Simulation summary

Ba2 O6 Ti1 Zr1 (space group Amm2) | DFT-LDA (remark: doubtful) | harmonic mean of the directional hole effective masses 1.198 mₑ
Al2 Ga1 N4 Sc1 (space group Pm), shear strain of +1.8% between the [001] and [010] directions | GGA-PBE (remark: doubtful) | harmonic mean of the directional hole effective masses 1.701 mₑ